Calculated properties

## Ti₂AlC (R3̄m, no. 166)
DFT-HSE06 results
formation energy per atom: -0.80 eV per atom

## CaMgAl₂ (Fm3̄m, no. 225)
DFT-HSE06 results
remark: doubtful: it includes the strain energy of another functional's geometry
formation energy per atom: -0.09 eV per atom

## Ag₂HgSnS₄ (I4̄2m, no. 121)
DFT-PBEsol results
formation energy per atom: -0.25 eV per atom

## AlGa₅Te₆ (Cm, no. 8)
r2SCAN+D3(BJ) results
formation energy per atom: -0.43 eV per atom

## Zn2Cd3In2S8 (F222)
PET-OMAD-S (machine-learned potential) results
formation energy per atom: -0.64 eV per atom

## Ta₂Ti₃Ir (R3̄m, no. 166)
revTPSS results
remark: doubtful: it includes the strain energy of another functional's geometry
formation energy per atom: -0.34 eV per atom

## B₄AsN₃ (P4̄3m, no. 215)
RPA@r2SCAN results
formation energy per atom: -0.30 eV per atom

## LiVCoAl (F-43m)
DFT-r2SCAN results
formation energy per atom: -0.24 eV per atom

## Ag2Rh3Zn (P4/mmm)
DFT-HSE06 results
remark: doubtful
formation energy per atom: 0.06 eV per atom

## Ga₂SSe₂ (Cm, no. 8)
DFT-r2SCAN results
formation energy per atom: -0.73 eV per atom

## Heusler MgNi₂In
DFT (LDA) results
formation energy per atom: -0.25 eV per atom

## MgRuSn (Pmmm, no. 47)
DFT (LDA) results
formation energy per atom: -0.14 eV per atom